First-principles data

SrIn4 (I4/mmm), crystal structure from r2SCAN | GGA-PBEsol | areal ballistic conductance for transport normal to the (001) plane 0.179 ×10¹⁵ S/m² | areal ballistic conductance for transport normal to the (100) plane 0.321 ×10¹⁵ S/m² | areal ballistic conductance for transport normal to the (110) plane 0.312 ×10¹⁵ S/m² | areal ballistic conductance for transport normal to the (101) plane 0.306 ×10¹⁵ S/m² | areal ballistic conductance for transport normal to the (111) plane 0.303 ×10¹⁵ S/m²
beta-Ca | GGA-PBEsol (remark: not checked against measurements; the lattice has imaginary phonons at 295 K in one or more functionals) | areal ballistic conductance for transport normal to the (001) plane 0.505 ×10¹⁵ S/m² | areal ballistic conductance for transport normal to the (110) plane 0.480 ×10¹⁵ S/m² | areal ballistic conductance for transport normal to the (111) plane 0.457 ×10¹⁵ S/m² | orientation-averaged ballistic conductance per unit area 0.488 ×10¹⁵ S/m²
alpha-quartz SiO2 (P3221), Sb on Si's site, charge -1 | r²SCAN | O Bader charge (one atom, 3.9 Å from the defect center) -1.63 e
fluorinated (110) surface of rutile SnO2 bearing 9.3 F atoms per nm², reaction SnCl* + F* + SiCl4(g) → SnCl2* + SiFCl3(g) at a top Sn atom (originally bonded to 5 O and 1 F), simulation cell with a 1.29 nm² cross-section parallel to the surface | r2SCAN+rVV10 (remark: not checked against measurements; a state may be metastable; sensitive to the slab's thickness) | energy of reaction for ligand uptake 1.97 eV
Ti in place of one Si atom 3.2 Å below the Si-terminated Mo3Si(110) surface | rev-vdW-DF2 (remark: this method missed its lab check on pure metals) | formation energy of substitutional Ti on the Si site (referenced to the elemental solids) 0.99 eV
transition state for the protolysis reaction WCl5 + CH3CH(CH3)OH → W(CH3CH(CH3)O)Cl4 + HCl in the gas phase, doublet pathway | ωB97X-D3(BJ) | interatomic distance R(W-Cl) of the cleaving bond 2.61 Å | Mayer bond order (MBO) of the W–Cl bond being broken 0.49 | interatomic distance R(H-O) of the cleaving bond 1.34 Å | Mayer bond order (MBO) of the H–O bond being broken 0.27 | forming W–O bond length 1.94 Å | Mayer's bond order for the nascent tungsten-oxygen bond 0.86
ZnO (P63mc), Te_O at the PSF on the (11-20) plane, displacement vector 1/2[1-101], charge state 0 | r²SCAN | Bader charge on Te at the site closest to the fault plane -0.69 e | nearest-neighbour distance of Te at the site closest to the fault plane 2.499 Å | Q_Bader(Te), far from the fault -0.66 e | nearest-neighbor distance of Te far from the fault 2.48 Å | relaxation volume at a bulk-like site far from the fault plane 20.8 Å3
gas-phase reaction Al(CH3CH(CH2)CH3)2I → Al(CH3CH(CH2)CH3)(CH3)I + CH3CHCH2 | ωB97M-V//PBE0-D3(BJ) (remark: not checked against measurements) | reaction enthalpy at 298 K 81.8 kJ mol⁻¹
a-Si3N4 with an areal density of 4.3 per nm² for NH2 and 4.3 per nm² for NH, reaction N-H* + HBpin → N-B(pin)* + H2 (HBpin = pinacolborane), A = 1.16 nm², P = 10 Pa | transition-state theory on rev-vdW-DF2//r2SCAN+rVV10 (remark: this method missed its lab check on sticking probabilities; its edge-sharing tetrahedra may be unusually reactive; one patch of a glass that a learned potential made; the slab has a lower form) | k_B T² d ln k/dT for the reaction from the adsorbed state at 250 °C 0.88 eV | log10 of the forward rate constant from the adsorbed state (s⁻¹) at 250 °C 3.9 | log10 k_r (reverse reaction, k_r in s⁻¹) at 250 °C -3.4 | log10 of the reactive sticking probability at 250 °C -7.3
amorphous gallium zinc oxide with an atomic Ga:Zn ratio of 1:2, O atom (neighbours Ga at 1.79 Å (which has 3 O), Zn at 1.94 Å (4 O), Zn at 1.97 Å (4 O); 2.81 Å from the defect) at an O vacancy (charge +1; the missing O was bonded to 1 Ga and 3 Zn; nearest metals Ga at 1.6 Å, Zn at 2.0 Å, Zn at 2.2 Å, Zn at 2.3 Å and Zn at 3.2 Å) | LAK on r2SCAN geometries (remark: not checked against measurements; a learned potential made the glass; this form is never the stable one in HSE06) | isotropic hyperfine interaction constant of the ¹⁷O nucleus -39.5 MHz | oxygen-17 principal hyperfine parameter A of smallest magnitude -24.4 MHz | ¹⁷O hyperfine principal value (intermediate in magnitude) -24.9 MHz | principal value of A(¹⁷O) with the largest magnitude -69.3 MHz
the reaction MoOF3* → MoF3* + O* on Mo(110) | harmonic transition-state theory on rev-vdW-DF2 (remark: this method missed its lab check on barriers; the saddle has no imaginary mode on a rigid slab; an earlier saddle may be higher) | log10 k_fwd (s⁻¹) at 200 °C 8.9 | log10 k_fwd (s⁻¹) at 300 °C 9.6 | log10 k_fwd (s⁻¹) at 400 °C 10.1 | base-10 logarithm of the per-site reverse rate constant in s⁻¹ at 300 °C and unit coverages 5.8
monoclinic (P21/c) HfO2 with Sr on 3.12% of the cation sites and compensating vacancies on 1.56% of the O sites, stress-free, one quasi-random Hf31SrO63 cell | GGA-PBEsol (remark: not checked against measurements) | energy difference from the polar Pca2_1 phase, E − E(Pca2_1) -47.4 meV per formula unit
N on O's site in amorphous InGaZnO4 of low density (4.75 g/cm³), mean over sites | DD-PBE0 (remark: a learned potential made the glass; not checked against measurements, and a related check on crystals missed; the sites that gave a value needn't be typical) | energy of reaction of ½N2 with the oxygen vacancy of charge +2 to give a filled site of charge -1 (Fermi level at the bottom of the conduction band, negative if energetically favourable) -2.30 eV
amorphous 3:1:2 indium-gallium-zinc oxide, O atom (neighbours Zn at 1.90 Å (which has 4 O), In at 2.15 Å (5 O), In at 2.17 Å (6 O), In at 2.35 Å (6 O)), quenched sample no. 3, free of defects, convolved with a 1 eV broadening function, energies calibrated on the observed peak of ZnO | r2SCAN with half a core hole (remark: such values missed their lab check; a learned potential made the glass) | oxygen K-edge XAS onset (0.25 Mb cross-section threshold) 531.94 eV | center of gravity of the O K-edge absorption from 528 to 548 eV 538.30 eV | 1st peak energy in O K-XANES (of 2 peaks) 533.8 eV | hν at the 2nd of 2 O K-edge absorption maxima 538.2 eV
polar orthorhombic (Pca21) HfO2 with La on 12.5% of the cation sites and compensating vacancies on 3.12% of the O sites, (001) film at 0% biaxial strain, one quasi-random Hf28La4O62 cell | r2SCAN+rVV10 | CN_eff(La) 7.1 | mean bond distance of La to its bonded neighbours 2.423 Å | CN_eff(Hf) 6.4 | mean bond distance of Hf to its bonded neighbours 2.124 Å | CN_eff(O) 3.2 | mean bond distance of O to its bonded neighbours 2.137 Å
TiSi2 (Cmcm), P_i | LAK + defect scattering theory (remark: not checked against measurements; a host atom left its site as it relaxed; another form has nearly the same energy) | direction-averaged residual resistivity per atomic percent in the dilute limit 70.7 μΩ cm per at.%
clean Si(001)-(2×1) with one As substituted at the closest like top-layer site that is not bonded to the reaction site, reaction SiH3CH3(g) → SiH2CH3* + H* (dissociative adsorption) at the two atoms of one dimer (bare Si and bare Si), cell cross-section 2.36 nm² parallel to the surface | r2SCAN+rVV10 (remark: not checked against measurements) | E_ads of the unreacted molecule (negative = bound) -0.54 eV | reaction energy from separated reactants to product -2.38 eV
amorphous In-Ga-Zn oxide (In:Ga:Zn = 2:1:3), In atom (bonded to 6 O; 3.78 Å from the defect) at interstitial H (charge +1; as a hydroxyl; nearest metals Ga at 2.4 Å, In at 2.6 Å, In at 2.7 Å, In at 2.8 Å and In at 3.1 Å) | r²SCAN (remark: not checked against measurements; a learned potential made the glass; without the cell's charged background, about 0.2 eV higher per unit of positive charge; with the core hole its sign may differ) | initial-state contribution to the In 1s binding energy shift from the average over In atoms in the defect-free film 0.06 eV | ΔE_B(In 1s, initial state) with respect to the same site in the defect-free cell 0.06 eV
Ta(cyclo[CCHCHCHCH]) adsorbed on N-terminated ε-TaN(10-11) | optB88-vdW//rev-vdW-DF2 (remark: the same calculation in rev-vdW-DF2 missed its lab check) | energy of formation from Ta(s), CH4(g) and H2(g) 4.43 eV
bare Ru(0001), reaction Ru(EtCp)(NC4H4) → Ru(EtCp)* + NC4H4* (Ru(EtCp)(NC4H4) = (ethylcyclopentadienyl)(pyrrolyl)ruthenium) at a full inhibitor layer of acetylacetone (enol) (bound by Hacac → C5H7O2* + ½ H2; 2.5 per nm²), 1.57 nm² cell | r2SCAN+rVV10 (remark: an unconfirmed saddle; the inhibitors move aside, over an unknown barrier) | Bader partial charge on the reacting N atom in the transition-state structure -1.25 e
aqueous cleavage of the Si-O bond of Si(OH)2(O⁻)-OSiH3 (a cluster model of SiO2 in an alkali) by H3PO4, 3 additional explicit water molecules, 1 M etchant, associative mechanism | ωB97M-V/C-PCM//B3LYP-D4 (remark: this method missed its lab check) | relative Gibbs energy of the pre-reactive complex (25 °C, separated reactants as zero) -85.6 kJ mol⁻¹ | G(TS1) − G(separated reactants) for Si–O formation at 25 °C -50.2 kJ mol⁻¹ | G_rel of the intermediate (adduct, 25 °C, separated reactants as reference) -52.6 kJ mol⁻¹ | ΔG‡ of the second TS (Si–O scission with H transfer, 25 °C) measured from the separated reactants -17.1 kJ mol⁻¹ | product-complex free energy at 25 °C, referenced to the free reactants -63.2 kJ mol⁻¹
gas-phase reaction Ti(NMe2)4 → TiH(NMe2)3 + MeN=CH2 | PBE0-D3(BJ) (remark: not checked against measurements) | enthalpy of activation, ΔH‡, at T = 298 K for one step 205.6 kJ mol⁻¹ | S_TS − S_reactants at 298 K and 1 bar, single step -11 J/(mol K)
LaRh6Ge4 (P-6m2), r2SCAN structure | HSE06 + Boltzmann transport with a constant relaxation time (remark: the same calculation in r2SCAN missed its lab check on Hall coefficients for a constant mean free path) | ordinary low-field Hall coefficient R_H for B ∥ a at 295 K (negative for electrons) 3.91 ×10⁻¹⁰ m³/C | weak-field ordinary Hall constant at 295 K for a c-axis field (positive if hole-like) -13.4 ×10⁻¹⁰ m³/C | ordinary Hall effect (OHE) coefficient averaged over orientations at 295 K (weak field, negative for electrons) -1.86 ×10⁻¹⁰ m³/C
acid hydrolysis of the Si–N bond in the silicon nitride cluster model Si(NH2)2(OH)-N(SiH3)2 by H3O⁺ in aqueous solution, 3 additional explicit water molecules, 1 M etchant, associative mechanism | ωB97M-V/SMD//B3LYP-D4 (remark: this method missed its lab check; the change with temperature is unreliable; probably overstates the barrier, as another protonated group would leave first; ωB97M-V's Si-N barriers are far below those from measured etch rates) | overall free-energy barrier ΔG‡ (80 °C, largest climb from the reactants or any earlier minimum) 76.2 kJ mol⁻¹ | log10 of the per-bond transition state theory rate in s⁻¹ at 80 °C in 1 M etchant 1.6 | overall free-energy barrier ΔG‡ (160 °C, largest climb from the reactants or any earlier minimum) 80.4 kJ mol⁻¹ | log10 of the per-bond transition state theory rate in s⁻¹ at 160 °C in 1 M etchant 3.3
HfCl4 adsorbate on a hydroxylated α-Al2O3(0001) surface with a bridging OH coverage of 15.3 per nm², 0.73 intact molecules per nm² | r2SCAN+rVV10 | adsorbate charge state from Bader charge analysis (net charge, electron gain negative) -0.15 e | vacuum energy level shift on adsorption 2.00 eV
LaCu2Si2 (I4/mmm), crystal structure from r2SCAN | r2SCAN+SOC | areal ballistic conductance for transport normal to the (001) plane 0.505 ×10¹⁵ S/m² | areal ballistic conductance for transport normal to the (100) plane 0.480 ×10¹⁵ S/m² | areal ballistic conductance for transport normal to the (110) plane 0.453 ×10¹⁵ S/m² | areal ballistic conductance for transport normal to the (101) plane 0.488 ×10¹⁵ S/m² | areal ballistic conductance for transport normal to the (111) plane 0.464 ×10¹⁵ S/m²
gas-phase dissociation RuCpMe(CO)2⁺ → RuMe(CO)2⁺ + Cp | ωB97M-V//ωB97X-D3(BJ) (remark: not checked against measurements) | dissociation energy (T = 0 K) 3.63 eV
gaseous IrCp(C2Me2)(CO), name: (2-butyne)(carbonyl)(cyclopentadienyl)iridium | binary-encounter-Bethe (BEB) theory on Hartree-Fock orbitals with an ωB97M-V threshold (remark: not checked against measurements; Hartree-Fock's electronic state may differ from DFT's) | total electron-impact ionization cross section at 50 eV 26.9 Å² | total electron-impact ionization cross section at 70 eV 28.6 Å² | total electron-impact ionization cross section at 100 eV 28.0 Å² | total electron-impact ionization cross section at 200 eV 22.5 Å² | total electron-impact ionization cross section at 500 eV 13.3 Å² | total electron-impact ionization cross section at 1000 eV 8.13 Å²
amorphous In-Ga-Zn oxide (In:Ga:Zn = 5:1:3), In atom (neighbours O at 2.03, 2.12, 2.25, 2.26 and 2.59 Å; H at 1.96 Å; nearest metal Ga at 2.95 Å; 1.96 Å from the defect) at an O vacancy holding two H (charge +2; as one H on metal and a hydroxyl; the missing O was bonded to 2 In and 1 Zn; nearest metals In at 2.0 Å, In at 2.1 Å, Zn at 2.3 Å, In at 3.2 Å and Zn at 3.3 Å) | LAK on r2SCAN geometries (remark: such values missed their lab check, which had only other elements; a learned potential made the glass) | QCC C_Q for In-115 -286 MHz | EFG tensor asymmetry 0.55
molecule of C6H6O2 in an aqueous environment, singlet, protonated at phenolic O ×2; ligand, in any protonation state: catecholate | ωB97M-V/SMD//B3LYP-D4 with no outer waters | IAO partial charge of the most negatively charged donor atom -0.57 e | net atomic charge of the most positive H from IAO population analysis 0.426 e
NiCp adsorbed on Al/Ni-terminated NiAl(110) precovered with 2.4 Ni(Cp) per nm², 1.64 nm² of surface per periodic cell | r2SCAN+rVV10//rev-vdW-DF2 (remark: the same calculation in rev-vdW-DF2 missed its lab check on clean surfaces; the clean surface's cell may differ in width) | shift in adsorption energy vs. the clean surface (positive if weaker) 0.70 eV
4H-SiC (P63mc), O on C's site next to a vacancy of C, 4H polytype, charge -1, spin 1/2, on the hexagonal site of C and the quasi-cubic site of C, about Cs symmetry, nucleus: Si with 4 C at 1.88 to 1.92 Å, 4.15 Å from the atom with the most spin | PBEsol on HSE06 geometries | Voronoi atomic spin population ρ 0.007 electrons